Cs2AgBiBr6 (Fm-3m), Mg substituting for Bi, 1 in 4 by DFT (r2SCAN) (remark: doubtful) -> substitution energy -1.54 eV
CaVGe3 (11-20) (P6_3/mmc, hexagonal), 9.2 Å thick by DFT (r2SCAN) -> mean nearest-neighbour (NN) spacing 2.617 Å, distance between the top and bottom atomic planes of the slab 8.785 Å, shortest interatomic contact 2.479 Å
MgPb3S4 (11-20) (R-3m, rhombohedral), 4.0 Å thick by DFT-LDA -> EA 3.15 eV
Sr3TiO5 (I4/mcm, tetragonal), Na_Sr center (10-fold site), 1/12 substitution by WC (remark: doubtful: it includes the strain energy of another functional's geometry) -> substitution energy 4.01 eV
SrCu2SiS4 (I-42m), (100) surface, 9.2 Å film by DFT (PBEsol) -> computed energy band gap 1.34 eV [lab value: bulk SrCu2SiS4 (trigonal): band gap 3.04 eV]
NbIr3 (P6_3/mmc, hexagonal) by HSEsol -> computed energy band gap 0.00 eV
VCu2 (10-10) (P6/mmm, hexagonal), 10.7 Å thick by optB86b-vdW -> computed energy band gap 0.00 eV
La2ZrRuAs2O2 (P-4m2, tetragonal) by DFT (r2SCAN) -> density of states within about 0.4 eV of the Fermi energy 0.270 states/eV per atom
SbTeSe (C2/m, monoclinic) by HSE12s -> effective mass of electrons 0.23 mₑ
K2Sn2S5 (C2/c, monoclinic), Se_S center (site 1 of 3), 1/20 substitution by hybrid DFT (HSE06) -> computed largest spacing between adjacent energy levels near the Fermi level 2.394 eV, computed HOMO-LUMO gap 2.394 eV [lab value: undoped K2Sn2S5 (monoclinic, C2/c): band gap 2.36 eV]
Cu2InSeS2 (Cc, monoclinic), Sb_Se center, 1/6 substitution by DFT (r2SCAN) -> density of states within about 0.4 eV of the Fermi energy 0.436 states/eV per atom
MgHg2Zn3Te6 (Cm, monoclinic) by rSCAN (remark: doubtful: it includes the strain energy of another functional's geometry) -> ΔHf -0.50 eV atom⁻¹
Ag3Al (C2/m), Ga substituting for Al, 1 in 8 by DFT (r2SCAN) -> substitution energy 0.21 eV
CuTi2O5 (C2/c, monoclinic) by DFT (r2SCAN) -> largest atomic spin magnetic moment 0.660 μB
Ge3NO4F3 (R3, rhombohedral) by r²SCAN+rVV10 -> unit-cell parameter a 10.84 Å, lattice parameter c 5.060 Å, mass density 3.415 g/cm3, mean nearest-neighbour (NN) spacing 1.629 Å, mean N–neighbor distance (3 nearest neighbors) 1.263 Å
Sr2SbBr (I4_1/amd, tetragonal) by DFT (PBEsol) -> bulk elastic modulus 28 GPa